Simulation summary

## TaHfW2N4 in Pmm2, Pmm2 atomic arrangement with 44% mixed pairs
PBEsol results
volume per atom: 10.5 Å³ per atom

## MoGeSi in I4mm, uniaxial ε_[001] = +1.5%, ε_⊥ = 0
r2SCAN results
DOS within ~0.2 eV of E_F: 0.103 states/eV per atom